Q: What does HSE06 hybrid DFT give for a (10-10) film of Co2Ni2Cu (about 8 Å thick (on the ordered crystal's own axes), with Ir for the outermost Ni)?
A: The average DOS within approximately ±0.2 eV of the Fermi level is 0.268 states/eV per atom, the spin polarisation in the vicinity of the Fermi level is -10.39 % and the largest atomic spin magnetic moment is 2.221 μB.

Task: estimate the r2SCAN meta-GGA result for the (010) face of SrNi2Ga2 (Fddd) (t_film = 7.8 Å).
Answer: average DOS within approximately ±0.2 eV of the Fermi level 0.574 states/eV per atom

Task: estimate the r2SCAN+D3(BJ) result for a sheet of Sb3Se4 (R-3m) (2 monolayers).
Answer: average DOS within approximately ±0.2 eV of the Fermi level 0.389 states/eV per atom

Q: What does DFT-LDA give for Ta2Te2Se (C2/m)?
A: The average DOS within approximately ±0.2 eV of the Fermi level is 0.401 states/eV per atom.

Task: estimate the DFT (PBEsol) result for the (001) face of SrPtIn (P213) (t_film = 10.5 Å).
Answer: average DOS within approximately ±0.2 eV of the Fermi level 0.494 states/eV per atom

Task: estimate the HSE06 hybrid DFT result for the (11-20) face of CoNi5 (P-6m2) (t_film = 6.1 Å) (remark: doubtful: the run may have ended in a false, metastable or unconverged electronic or spin state).
Answer: average DOS within approximately ±0.2 eV of the Fermi level 0.271 states/eV per atom, spin polarisation in the vicinity of the Fermi level -7.38 % and largest atomic spin magnetic moment 2.150 μB

Q: What does HISS give for the (10-10) face of Nb2FeGa3 (P63/mmc) (t_film = 4.4 Å)?
A: The average DOS within approximately ±0.2 eV of the Fermi level is 0.356 states/eV per atom, the spin polarisation in the vicinity of the Fermi level is 38.96 % and the largest atomic spin magnetic moment is 2.760 μB.

Task: estimate the r2SCAN meta-GGA result for the (110) face of SrZnSn2 (P21/m) (t_film = 9.8 Å) (remark: doubtful: the cells may differ in a second way, such as a distortion that only some of them made, so their differences needn't come from the stated change).
Answer: average DOS within approximately ±0.2 eV of the Fermi level 0.334 states/eV per atom